First-principles data

ScInAl2O6 (R3)
functional: GGA-PBEsol
remark: doubtful
direction-averaged hole mass m<sub>h</sub> (harmonic mean): 4.891 m_e